Calculated properties

Compound & Space group & Case & Theory & Remark & Binding energy (positive if they attract) [eV] \\
\hline
Cu & Fm$\bar{3}$m & Si_Cu-O_i pair, 108-site supercell, pair distance 1.65 Å, no shared host neighbors, O coordinated to 3 Cu & PBEsol on rescaled r²SCAN geometries & not checked against measurements & 0.492 \\